Computed values

GGA-PBEsol gives monoclinic (P21/c) HfO2 with Gd on 12.5% of the cation sites and Ta on 12.5% of the cation sites (stress-free, one quasi-random Hf24Gd4Ta4O64 cell) (remark: not checked against measurements) a shortest pseudocubic lattice parameter of 5.122 Å, a pseudocubic lattice parameter bpc, with apc ≤ bpc ≤ cpc of 5.214 Å and a long-axis lattice parameter of the pseudocubic cell of 5.286 Å. r²SCAN gives MoN (molybdenum mononitride) [Pnma] a length of lattice vector a of 5.625 Å, a lattice parameter b of 2.857 Å and a lattice parameter c of 5.024 Å. transition-state theory on r2SCAN+rVV10 predicts that the reaction Hf(NMe2)4 → HfC8H24N4(H)* (in which the surface's O-H bond parts, with what it took from the surface in brackets; Hf(NMe2)4 = tetrakis(dimethylamido)hafnium) at a full inhibitor layer of aniline (bound by aniline + OH* → C6H6N* + H2O; 4.2 per nm²), less one molecule per cell, on OH-terminated amorphous HfO2 (6.7 OH nm⁻²) (in-plane cell area 1.19 nm², pressure of the gas 10 Pa) (remark: not checked against measurements; from a constrained structure, not a true saddle; one patch of a glass that a learned potential made; with estimated vibrations) has a log₁₀ of the Arrhenius prefactor for the surface reaction starting from the adsorbed state, in s⁻¹, at 250 °C of 9.9, a log10 of the rate constant from the adsorbed state in s⁻¹ at 250 °C of 9.9, a common logarithm of the rate coefficient for the reverse process (per second) at 250 °C of 12.3 and a log₁₀ of the forward reaction rate per surface site (s⁻¹) at 250 °C, back reaction ignored of 2.7. rev-vdW-DF2 predicts that a 4-atom Cu cluster on monolayer h-BN (lowest form found, unreacted with the surface) (remark: the same calculation in r2SCAN+rVV10 missed its lab check) has an Eb/n relative to isolated adatoms (positive = attractive) of 1.43 eV, a dissociation energy for loss of one atom as an isolated adatom of 2.19 eV, an E_form per atom (vs. bulk metal) of 1.81 eV, a mean adsorption energy per atom relative to free atoms (positive = exothermic) of 1.79 eV and an E_frag (2 + 2 atoms, fragments adsorbed) of 1.10 eV. rev-vdW-DF2 predicts that the surface step TaI5* + Al* ⟶ TaI4* + AlI* on Al3Ta(110) terminated by Al (remark: this method missed its lab check; close to its periodic image, so may depend on the cell's size) has an activation barrier from reactants adsorbed at infinite separation of 0.00 eV. PBE0-D3(BJ)/SMD//B3LYP-D4 predicts that the splitting of the Si–N linkage of Si(OSiH3)3-NHSiH3 (a molecular model of silicon oxynitride) by the OH⁻ anion in aqueous media (3 added explicit waters, c(etchant) = 1 mol/L, along the associative path) (remark: this method missed its lab check; in ωB97M-V/SMD it lies below a neighboring minimum, so is no barrier from that side) has a Gibbs free energy of TS3 (Si-N bond cleavage and H transfer) relative to the separated reactants at 25 °C of 24.4 kJ mol⁻¹. r2SCAN-D4//ωB97X-D3(BJ) gives the gas-phase dissociative ionization e⁻ + TaCl3(NH2) → TaCl3⁺ + NH2 + 2 e⁻ (remark: not checked against measurements) a 0 K thermochemical threshold energy of 11.46 eV. DFT-LDA predicts that a (100) superlattice of rutile TiO2 and HfO2 (2 and 2 cation planes in turn, stress-free, space group Pc, the ideal rutile cell's axes, single domain at 0 K and fixed strain) (remark: the same calculation in r2SCAN+rVV10 missed its lab check; the cell is polar, so this may be a frozen ferroelectric's response; undoped rutile TiO2 comes out much too soft) has an average static dielectric constant of 40.2, a static k value (out of plane) of 37.7, a static relative permittivity along the a axis of 37.7, a static dielectric tensor component εbb of 42.6 and a static relative permittivity along the c axis of 40.3. r2SCAN + Landauer transport gives interstitial S at an asymmetric Σ75 (3 -4 0)/(2 -11 10) GB in fcc Cu, 52.2° (MLIP stability rank 45/62 (rank 1 most stable), solute coverage 1.04 atoms/nm²) (remark: this method missed its lab check on pure metals' clean boundaries; the solute changed the boundary's structure) a solute contribution to the specific grain boundary resistance of 0.11 fΩ m², an ASR (area-specific resistance) of 0.306 fΩ m², a mean electron reflectance of 26.3 % and a conductance per area from the Landauer formula of 0.8607 ×10¹⁵ S/m². r²SCAN predicts that Si3N4 (silicon nitride) [P6_3/m] (β-Si3N4-type phase, compressive loading in the [2-1-10] direction, remaining stresses relaxed to zero) (remark: the structure may change to another form before the highest stress; past the peak, where the crystal may have given way) has a lateral strain ε_lat parallel to [0001] at 26% axial shortening of 20.0 %. HSE06 on r2SCAN geometries gives the 14 Zn atoms in a-In–Ga–Zn–O with cation ratio In:Ga:Zn = 2:2:1 (defect-free, melt-quenched sample 4) (remark: such values missed their lab check; a learned potential made the glass) an average absolute nuclear quadrupole coupling constant C_Q of ⁶⁷Zn across all sites of 18.4 MHz, an average magnitude of C_Q(⁶⁷Zn) for the 8 Zn atoms bonded to 4 O of 18.9 MHz and an average magnitude of C_Q(⁶⁷Zn) for the 6 Zn atoms bonded to 5 O of 17.9 MHz. HSE06 ΔSCF on r2SCAN+rVV10 geometries predicts that a Cl atom (bonded to Si of the surface; one of 2 alike) of reacted Cl2 (split into 2 × Cl (on Si)) on H-capped Si(111) with H bonded 1:1 to the top-layer Si atoms (at a coverage of 0.87/nm²) (remark: other products may be lower) has a Cl 2p3/2 core-level binding energy (CLBE, from the surface's pre-adsorption vacuum level, aligned to one measured peak) of 203.56 eV. scalar-relativistic r2SCAN gives a two-atom system of uncharged H and Ru in free space (pair potential normalized to the Coulomb repulsion of the bare nuclei, lowest electronic state obtained) (remark: not checked against measurements) a screening function at an interatomic distance of 0.05 Å of 0.658, a screening function at an interatomic distance of 0.07 Å of 0.576, a screening function at an interatomic distance of 0.1 Å of 0.481, a screening function at an interatomic distance of 0.125 Å of 0.416, a screening function at an interatomic distance of 0.15 Å of 0.362 and a screening function at an interatomic distance of 0.2 Å of 0.283. r2SCAN+rVV10 predicts that the reaction [C4H10O2Si]H* + HfCp(NMe2)3 → [C4H10O2Si]Hf(C5H5)(NMe2)2* + HNMe2 (HfCp(NMe2)3 = (cyclopentadienyl)tris(dimethylamido)hafnium) at a full inhibitor layer of butyltrihydroxysilane (bound by Si(nBu)(OH)3 + H* → SiC4H11O2* + H2O; 2.8 per nm²) on amorphous SiO2 with 4.1 OH per nm² (1.45 nm² cell) (remark: not checked against measurements; from a constrained structure, not a true saddle; one patch of a glass that a learned potential made; the slab has a lower form; the true top may be higher) has a ΔE‡ relative to the separated reactants of -0.43 eV and an activation energy from the adsorbed state of 0.56 eV. transition-state theory on r2SCAN+rVV10 gives the reaction P (adatom) + Si (top layer) → P (top layer) + Si (adatom) (an adatom's exchange into the top layer) on clean Si0.5Ge0.5(001)-2×1, strained to the lattice of Si (−2.0%) (2.36 nm² cell) (remark: not checked against measurements; one random arrangement of the alloy) a base-10 logarithm of the barrier-crossing rate constant in s⁻¹ at 400 °C of 4.9, a base-10 logarithm of the barrier-crossing rate constant in s⁻¹ at 600 °C of 6.8, a base-10 logarithm of the barrier-crossing rate constant in s⁻¹ at 800 °C of 8.0 and a base-10 logarithm of the barrier-crossing rate constant in s⁻¹ at 1000 °C of 8.8. B3LYP-D4/C-PCM predicts that the second transition state in the aqueous cleavage of the Si-N bond of Si(NHSiH3)2F-NHSiH3 (a cluster model of silicon nitride) by water (helped by F⁻) (3 further explicit waters, etchant at 1 mol/L, associative path; at this point: 2 H transfers) has a Si–N_LG distance (LG: leaving group) of 1.818 Å and a magnitude of the imaginary wavenumber of 1004 1/cm.